First-principles data

[DFT-r2SCAN] CaNiSn2 in Cmcm: heat of formation = -0.47 eV atom⁻¹
[DFT-r2SCAN] Fe8Si in C2/m: largest atomic magnetic moment = 2.84 μ_B, spontaneous magnetization = 2.27 T, unsigned degree of spin polarisation at E_F = 13 %, magnetic energy difference ΔE = E_other − E_FM (lowest-energy other order) = 85 meV per magnetic atom
[DFT-r2SCAN] LaYPd4 in Cmcm: heat of formation = -0.86 eV atom⁻¹
[DFT-r2SCAN] InGeO3 in P-31m: bulk modulus K = 117 GPa
[r2SCAN+rVV10] SrSn3S4 in Pm-3m: volumetric mass density = 4.75 g/cm3, atomisation energy per atom = 4.03 eV atom⁻¹, electronic density of states at the Fermi level N(E_F) = 0.009 per eV per atom
[r2SCAN, for the best-conducting or the mean polarisation] HoRu3C in Pm-3m (remark: above a zero of ε1 at 1.29 eV that is too damped to count): lowest plasmon energy (best-conducting or mean polarization) = 8.22 eV
[G0W0@r2SCAN] Li6Cd3Tl in P2_1/m: G0W0 quasiparticle lifetime of electrons 2 eV above the Fermi level = 6.4 fs, electron inelastic mean free path λ at 2 eV in the G0W0 approximation = 5.0 nm, electron inelastic mean free path λ at 5 eV in the G0W0 approximation = 1.3 nm, τ_h at 2 eV (G₀W₀) = 3.8 fs, hole λ_inel (2 eV, G₀W₀) = 2.0 nm
[DFT-r2SCAN] Ti2MnFe3 in P6_3/mmc: bulk modulus K = 124 GPa
[DFT-r2SCAN] perovskite CaRuO3 (101): E_surf = 1.45 J/m^2
[DFT-r2SCAN] LiCa2Al3 in R-3m: relative spread of the superconducting gap over the Fermi surface (r2SCAN, with any SOC correction) = 55 %, London magnetic penetration depth of the defect-free crystal (r2SCAN plus any SOC correction) = 49 nm, ξ_0 (clean limit, r2SCAN + any SOC correction) = 479 nm, electron–phonon coupling constant times mean square phonon energy (r2SCAN, including any spin–orbit correction) = 275 meV², logarithmic average phonon frequency ω_log in r2SCAN, including any spin-orbit correction = 21.6 meV
[DFT-r2SCAN] Ta3W5 in Im-3m: width of the energy window where the principal components of Re ε differ in sign = 0.00 eV, chroma C* = 4, L* = 77, a* = 3, b* = 1, lowest of the three principal plasma energies = 7.30 eV
[strained cells' stresses (r2SCAN)] Ag2ZnGeTe4 in I-4: P-wave modulus (AMSET input) = 68 GPa
[DFT-r2SCAN] LiRhBi2 in P-3m1: volume = 22.7 Å^3/atom
[DFT-r2SCAN] Mn3Ga2Al2 in I4/mmm: R(58.4 nm) from TDDFT = 5.6 %, R(30.4 nm) from TDDFT = 0.19 %, attenuation length at a wavelength of 58.4 nm from time-dependent DFT = 21.3 nm, attenuation length at a wavelength of 30.4 nm from time-dependent DFT = 35.6 nm
[DFT-HSE06] Sc2GeTe4 in C2/m, temperature: 300: κ_L,c (300 K, BTE, HSE06) = 0.99 W m-1 K-1
[Boltzmann equation in PBEsol] GaAlSb2 in R3m, temperature: 300: PBEsol-BTE ⟨κ_lat⟩ at room temperature = 31.71 W m-1 K-1, PBEsol Boltzmann-transport lattice thermal conductivity κ_l along the lowest-κ direction at room temperature = 30.03 W m-1 K-1, lattice thermal conductivity anisotropy κ_max/κ_min at room temperature (PBEsol, BTE) = 1.08, mean frequency-normalised phonon broadening at room temperature from Boltzmann transport with the PBEsol functional = 0.47 %, fraction of lattice thermal conductivity due to wave-like tunneling at room temperature from the Boltzmann transport equation with PBEsol = 0.16 %
[DFT-PBEsol] Li2ErCuBr6 in C2: volume = 26.0 Å^3/atom
[r2SCAN+U] MgFeVMo3O14 in P1 (remark: without LO-TO splitting): highest-frequency Γ mode without LO–TO splitting = 1009 1/cm
[Boltzmann equation in r2SCAN, with Cd's mass set to 38.1] Mg2CdO3 in P-3m1, temperature: 300, mass of: Cd, mass: 38.1: average lattice thermal conductivity at room temperature (BTE, r2SCAN) with the atomic mass of one element changed = 16.46 W m-1 K-1, largest eigenvalue of κ_lat (r2SCAN, phonon BTE, T = 300 K, one element's mass altered) = 16.68 W m-1 K-1, κ_lat along the lowest-conductivity axis (T = 300 K, BTE, r²SCAN, mass of one atomic species changed) = 16.03 W m-1 K-1, κ_lat anisotropy ratio (max/min) at room temperature from the r2SCAN phonon BTE with mass substitution on a single element = 1.04, κ_lat (avg., isotopically pure, 300 K, r2SCAN-BTE, mass of one element modified) = 17.12 W m-1 K-1, r²SCAN BTE mode-averaged phonon linewidth normalized by frequency at room temperature with mass substitution on one element = 1.42 %
[DFT-r2SCAN] Ni4SnAs3 in Imm2: RMS Fermi velocity v_F,rms = 6.25 10⁵ m/s, ω_p (E ∥ a) = 5.69 eV, ħω_p,b = 4.65 eV, plasma energy along the c direction = 5.35 eV
[DFT-PBEsol] Ba6Bi3O in Cmc21, (221) surface: E_surf = 0.35 J/m^2
[Boltzmann equation in PET-MAD, on a structure that the potential relaxed and DFT didn't] Cu2Ga2Te3Se in C2, temperature: 300: mean LTC at room temperature (phonon Boltzmann equation, machine-learned force field) = 9.37 W m-1 K-1, lattice thermal conductivity along the most conductive direction at room temperature from the Boltzmann transport equation with a machine-learned potential = 10.07 W m-1 K-1, smallest eigenvalue of κ_lat (ML potential, phonon BTE, T = 300 K) = 8.99 W m-1 K-1, ratio of κ_L along the most conductive direction to that along the least conductive at room temperature (Boltzmann transport, ML interatomic potential) = 1.12, isotropic average of κ_l at room temperature in the absence of isotopic disorder (MLFF-based Boltzmann transport calculation) = 9.54 W m-1 K-1, proportion of lattice thermal conductivity due to interband phonon tunnelling at room temperature (Boltzmann transport, machine-learned interatomic potential) = 0.76 %
[phonons at Γ and the response to a field (r2SCAN)] Mg2SnGeN4 in Pc, temperature: 300, bands: hse06, carriers: electrons, doping: 19: static dielectric constant used in AMSET = 9.2, effective polar-optical-phonon (POP) energy = 84 meV
[DFT-r2SCAN] Mg6Pt (111) in Cmcm: work function Φ = 3.75 eV